Simulation summary

| Crystal | Case | Theory | Remark | Lower bound on log₁₀(r_Cu,ox/r_SiO2) for oxidized Cu at 250 °C | Upper bound on log10(rox-Cu/r_SiO2) at 250 °C |
|---|---|---|---|---|---|
| Cu2O(100) with 5.6 bridging OH per nm² (a model of copper's native oxide) versus amorphous SiO2 with 4.1 OH per nm² | initial uptake of HfCl4 after the inhibitor (dimethylamino)trimethylsilane (100 Pa; a layer with a one-molecule gap in each cell wherever it stays), precursor at 10 Pa | transition-state theory on rev-vdW-DF2//r²SCAN+rVV10 (no better than guessing on published processes) | this method missed its lab check on sticking probabilities; first steps on ideal surfaces, not a film's selectivity; one patch of a glass that a learned potential made; the limits are for a further step that takes 1 s or no time; the slab has a lower form; this approach missed its lab check on selectivity; uptake on SiO2 may be too high | 1.1 | 3.4 |